Simulation summary

- NiSi$_{2}$ (Fm-3m, #225), Ca solute, chemical-potential range limited by precipitation of the pure elements or by vacancies forming spontaneously, without other compounds as competing phases: optB86b-vdW on r²SCAN geometries (remark: the same calculation in r2SCAN missed its lab check) equilibrium activation energy of diffusion by Si vacancies, from its most stable site (Ni-rich) 0.77 eV, equilibrium activation energy of diffusion by Si vacancies, from its most stable site (Si-rich) 1.26 eV
- NbSi$_{2}$ (P6$_{2}$22, #180), Zn solute, chemical-potential range limited by precipitation of the pure elements or by vacancies forming spontaneously, without other compounds as competing phases: RPBE on r²SCAN geometries (remark: the same calculation in r2SCAN missed its lab check) equilibrium activation energy of diffusion by Si vacancies, from its most stable site (Nb-rich) 2.26 eV, equilibrium activation energy of diffusion by Si vacancies, from its most stable site (Si-rich) 3.05 eV